HfVCr (Imma) / r2SCAN / mean Bader charge (Hf): 1.05 e / mean Bader charge (V): -0.20 e / mean Bader charge (Cr): -0.86 e
Li<sub>3</sub>CeTh<sub>2</sub>Te<sub>6</sub> (C2/m, #12) / r2SCAN+rVV10 / formation energy: -1.3 eV per atom
Co<sub>2</sub>AlB<sub>2</sub> (Cmmm, #65) / r2SCAN / permittivity at 633 nm (ε1): 1.5 / permittivity at 633 nm (ε2): 12
Ta<sub>2</sub>Fe<sub>3</sub>Ge (P6<sub>3</sub>/mmc, #194) / r2SCAN / reflectance (450 nm): 55 % / reflectance (550 nm): 54 % / reflectance (633 nm): 55 % / reflectance (650 nm): 56 %